ZnSe in F-43m, glide on (111) with slip vector 1/2[1-10], shuffle set, free-electron concentration of 2×10²⁰ cm⁻³ / DFT-r2SCAN / magnitude of the slip displacement vector 4.007 Å
TiGe2 in Fddd, glide on (001) with slip vector 1/2[1-10], cut between planes with d = 2.19 Å, axes chosen so that c > a > b / DFT-r2SCAN / magnitude of the slip displacement vector 4.992 Å
InAs in F-43m, slip by 1/2[110] on (001), between atomic planes 1.53 Å apart / DFT-r2SCAN / magnitude of the slip displacement vector 4.320 Å
AlSb in F-43m, glide on (111) with slip vector 1/6[11-2], glide set, p = 2×10²⁰ cm⁻³ / DFT-r2SCAN / magnitude of the slip displacement vector 2.522 Å
TiO2 in P4_2/mnm, [001](010) slip, interplanar spacing 0.90 Å at the slip plane / DFT-r2SCAN / magnitude of the slip displacement vector 2.953 Å
SiC in P6_3mc, glide on (0001) with slip vector 1/3[-1100], 4H polytype, glide-set plane, electron-doped to a carrier density of 2×10²⁰ cm⁻³ / DFT-r2SCAN / magnitude of the slip displacement vector 1.777 Å
ZrN in Fm-3m, glide on (110) with slip vector 1/2[1-10], normal strain of +3% across the plane (positive = tensile), σ⊥ held at the resulting value and its work included / DFT-r2SCAN / magnitude of the slip displacement vector 3.243 Å
AlP in F-43m, glide on (111) with slip vector 1/6[11-2], glide-set plane neighbouring an intrinsic fault, as for twin growth / DFT-r2SCAN / magnitude of the slip displacement vector 2.236 Å
Rh in Fm-3m, glide on (111) with slip vector 1/6[11-2], slip on the plane next to an existing intrinsic fault, twin nucleation / DFT-r2SCAN / magnitude of the slip displacement vector 1.552 Å
Ge in Fd-3m, glide on (111) with slip vector 1/2[1-10], shuffle-type slip, interplanar direction extended by 3%, energy counted with the work against the fixed normal stress / DFT-r2SCAN / magnitude of the slip displacement vector 4.014 Å
ZnS in F-43m, glide on (111) with slip vector 1/6[11-2], glide set, εzz = +3% with z normal to the slip plane, energies as enthalpies at the resulting constant σzz / DFT-r2SCAN / magnitude of the slip displacement vector 2.201 Å
Sc in P6_3/mmc, glide on (0001) with slip vector 1/3[1-100] / DFT-r2SCAN / magnitude of the slip displacement vector 1.922 Å